GaP (gallium(III) phosphide), Ge on the P site, charge 0, spin 1/2, about C1 symmetry, nucleus: P with 4 Ga at 2.36 to 2.39 Å, 3.8 Å from the atom with the most spin by PBEsol on HSE06 geometries (remark: sensitive to the k-mesh; the isotropic part lacks core polarization; in a test radical the isotropic part was over 25% off the all-electron value) => ³¹P isotropic hyperfine interaction a_iso 25.8 MHz, ³¹P anisotropic hyperfine coupling constant b (A∥ = a + 2b) 19.0 MHz